When orthorhombic Y₆AuTe₂ in Pnma, orthorhombic is calculated with r2SCAN+rVV10, the bulk elastic modulus is 63 GPa. We ran r2SCAN meta-GGA on monoclinic YPt₂Ge₂ in C2/m, monoclinic and found that its Fermi-level density of states is 0.35 per eV per atom.